Calculated properties

| Formula | Space group | Theory | Reflectance (λ = 450 nm) [%] | Reflectance (λ = 550 nm) [%] | Reflectance (λ = 633 nm) [%] | Reflectance (λ = 650 nm) [%] |
|---|---|---|---|---|---|---|
| cubic Rb2YOsO6 | Fm-3m | r²SCAN | 39 | 23 | 18 | 17 |
| Nb6Mo5Pd | Immm | r²SCAN | 57 | 63 | 69 | 69 |
| tetragonal Sr2Pd4GeP3 | P-4m2 | r²SCAN | 33 | 59 | 64 | 64 |
| orthorhombic La3RuAg2 | Immm | r²SCAN | 51 | 52 | 59 | 60 |
| hexagonal Ta2IrGa3 | P63/mmc | r²SCAN | 48 | 47 | 49 | 49 |
| cubic Rh3Pt | Pm-3m | r²SCAN | 77 | 81 | 81 | 81 |
| orthorhombic SrPt5Al2 | Immm | r²SCAN | 60 | 56 | 56 | 56 |
| orthorhombic SmZn3 | Pnma | r²SCAN | 54 | 54 | 55 | 55 |
| rhombohedral Ca3AgAl8 | R3m | r²SCAN | 64 | 61 | 65 | 66 |
| hexagonal Ho5Ir3 | P63/mcm | r²SCAN | 52 | 52 | 59 | 59 |
| tetragonal Pt4Zn | I4/m | r²SCAN | 67 | 69 | 68 | 68 |
| cubic NiPdAgIn | F-43m | r²SCAN | 54 | 61 | 63 | 63 |